Simulation summary

compound & symmetry & case & theory & remark & result & lab value \\
\hline
perovskite thulium orthochromite & - & - & r2SCAN+U & - & density 8.40 g/cm³; energy above competing phases -42 meV/atom & - \\
LiNbO3-type ZnTiO3 & R3c & - & DD-RSH-CAM with spin-orbit coupling & - & calculated band gap 5.7 eV & ZnTiO3 (R-3): band gap = 3.06 eV \\
rhombohedral Ba$_{3}$(AsO$_{4}$)$_{2}$ (barium orthoarsenate) & R$\bar{3}$m & - & r²SCAN & - & shear modulus 36 GPa; Young's modulus 94 GPa & - \\
rhombohedral Zn$_{2}$Fe$_{3}$GaO$_{8}$ & R$\bar{3}$m & - & r2SCAN+U & without LO-TO splitting & highest zone-center phonon frequency 673 cm⁻¹ & - \\
monoclinic CaY$_{2}$Te$_{4}$ & P2/m & - & strained cells' stresses (r2SCAN+rVV10) & - & longitudinal modulus, as AMSET was given it 69 GPa & - \\
orthorhombic Ca$_{2}$Pt$_{8}$Si & Amm2 & - & r²SCAN & - & density 13.88 g/cm³; energy above competing phases 31 meV/atom; cohesive energy 5.70 eV/atom; states at Fermi level 0.43 per eV per atom & - \\
(11$\bar{2}$6) hexagonal SrLa$_{2}$Ga$_{6}$ surface & P6/mmm & - & r²SCAN & - & surface energy 1.1 J/m² & - \\
orthorhombic Si$_{2}$Se & Pmmn & - & optB86b-vdW & - & formation energy -0.1 eV per atom & - \\
Ba3TeO6 & R-3 & - & r2SCANh & - & electronic permittivity 3.57; lowest optical vibration at Γ 66 cm⁻¹; highest vibration at Γ, with the longitudinal shift 717 cm⁻¹ & - \\
tetragonal ZnBeO$_{2}$ & I$\bar{4}$2d & temperature: 300, mass of: Be, mass: 65.4 & Boltzmann equation in r2SCAN, with Be's mass set to 65.4 & - & share of the lattice thermal conductivity that is tunnelling between modes at 300 K by the Boltzmann equation in r2SCAN, with one element's mass changed 1.36 %; share of the heat-carrying phonons' scattering that is by four-phonon collisions at 300 K by the Boltzmann equation in r2SCAN, with one element's mass changed 4.4 %; free path beyond which half of the heat is carried at 300 K by the Boltzmann equation in r2SCAN, with one element's mass changed 139.3 nm; lattice thermal conductivity along a at 300 K by the Boltzmann equation in r2SCAN, with one element's mass changed 31.70 W/(m K); lattice thermal conductivity along b at 300 K by the Boltzmann equation in r2SCAN, with one element's mass changed 31.70 W/(m K); lattice thermal conductivity along c at 300 K by the Boltzmann equation in r2SCAN, with one element's mass changed 25.98 W/(m K) & - \\
(010) triclinic Ag$_{2}$HgGeTeSe$_{3}$ surface & P1 & - & r2SCAN+rVV10 & - & surface energy 0.4 J/m² & - \\
Cu2GaAlO4 & P-3m1 & - & PBEsol, with HSE06's band energies & - & weighted electron mobility, the mobility times the density-of-states mass to the power 3/2 87 cm²/(V s); electron mobility along c 260 cm²/(V s) & - \\
cubic BaPt$_{2}$ & Fd$\bar{3}$m & - & r²SCAN & - & root-mean-square Fermi velocity 4.65 10⁵ m/s; plasma frequency along a 3.40 eV; plasma frequency along b 3.40 eV; plasma frequency along c 3.40 eV & - \\
Li3ScBi2 & P-3m1 & (01-11) surface & r²SCAN & - & surface energy 0.5 J/m² & - \\
hexagonal Rh$_{7}$B$_{3}$ & P6$_{3}$mc & - & r²SCAN & - & density 10.78 g/cm³; energy above competing phases 19 meV/atom; cohesive energy 5.93 eV/atom; states at Fermi level 0.96 per eV per atom & density = 10.823 g/cm³ (X-ray) \\
orthorhombic Sc$_{2}$TeO$_{6}$ (scandium tellurate) & P2$_{1}$2$_{1}$2$_{1}$ & - & a fit to the RPA's screening (on r2SCAN's bands) & - & inverse range of the screening 1.43 Å⁻¹ & - \\
(102) tetragonal ordered InSb$_{0.5}$P$_{0.5}$ surface & I$\bar{4}$2d & - & r2SCAN+rVV10 & - & surface energy 0.7 J/m² & - \\
(103) tetragonal NiAu$_{3}$ surface & P4/mmm & - & r2SCAN+rVV10 & - & surface energy 1.5 J/m² & - \\
tetragonal BaIn$_{2}$Al$_{2}$ & I4/mmm & - & r²SCAN & - & bulk modulus 48 GPa & - \\
monoclinic CaSbO$_{2}$Cl & P2$_{1}$/m & - & HSE & - & calculated least direct gap 4.90 eV & - \\
SrAl2O4 & P21 & - & Boltzmann equation in the hybrid HSE06 & - & share of the lattice thermal conductivity that is tunnelling between modes at 300 K by the Boltzmann equation in HSE06 22.56 %; ratio of the best direction's lattice thermal conductivity to the worst's at 300 K by the Boltzmann equation in HSE06 1.17; lattice thermal conductivity in its worst direction at 300 K by the Boltzmann equation in HSE06 2.36 W/(m K); mean width of the phonons, as a share of their frequency, at 300 K by the Boltzmann equation in HSE06 2.38 %; mean lattice thermal conductivity in HSE06 at 300 K 2.6 W/(m K) & - \\
cubic Ba$_{3}$OTe & Pm$\bar{3}$m & - & r2SCAN+rVV10 & - & net magnetic moment 0.0 μB per atom & - \\
orthorhombic SrZnO$_{2}$ (strontium zinc oxide) & Pnma & - & HSE & - & least vertical distance from the electrons' band to the next, near its edge, in HSE06, up to 5 eV 1.37 eV & - \\
orthorhombic MnFe$_{7}$ & Pmmm & - & r²SCAN & - & density 7.63 g/cm³; energy above competing phases 66 meV/atom; cohesive energy 4.42 eV/atom; states at Fermi level 0.75 per eV per atom & - \\